Simulation summary

β-germanium nitride in P6_3/m was studied in HSE06@PBE, where its theoretical smallest direct gap equals 3.282 eV.

the Ga5P2As2Sb(100) surface in I-4m2 (d_slab = 8.0 Å) was studied in PBE, where its ionization potential equals 4.62 eV.

Within r2SCAN, neutral Vac_{Si} in rutile-type silica (24-atom simulation cell, O-rich chemical potentials) (remark: doubtful: it includes the strain energy of another functional's geometry) is found to have a formation energy of 6.51 eV.

Within MACE-MPA-0 (machine-learned potential), Si3C2Ge in I-4m2 (remark: doubtful: it relaxed to a cell whose proportions differ from the given one's by over 8%) is found to have a formation energy of 0.04 eV per atom.